Simulation summary

WMo2VS8 (P-6m2) / r2SCAN+rVV10 / density of states N(E) averaged over approximately E_F ± 0.4 eV: 0.100 states/eV per atom / degree of spin polarisation around E_F: -49.96 % / maximum local spin moment: 0.950 μB
SrCaAu2Sn2 (P-3m1), (11-20) surface, 9.6 Å film / HSE12s / WF: 3.9 eV
Hf2WTiC4 (R3m) / DFT (LDA) (remark: doubtful: it includes the strain energy of another functional's geometry) / ΔE_f: -0.8 eV atom⁻¹
V2Ni13 (P-1), (100) surface, 8.5 Å film / optPBE-vdW / calculated band-gap energy: 0.0 eV